First-principles data

a single Cr adatom at an A step (with a square microfacet) of Pt(111) by r2SCAN+rVV10 (remark: this method missed its lab check on barriers; the slab's magnetism may be an artefact) -> hopping barrier on the upper terrace 0.146 eV, hopping barrier along the step's foot 0.579 eV, barrier for descending the step by a hop, from its upper edge 0.435 eV, Ehrlich-Schwoebel barrier by a hop (descent saddle less terrace saddle) 0.341 eV, barrier for descending the step by exchange, from its upper edge 0.364 eV, Ehrlich-Schwoebel barrier by exchange (descent saddle less terrace saddle) 0.270 eV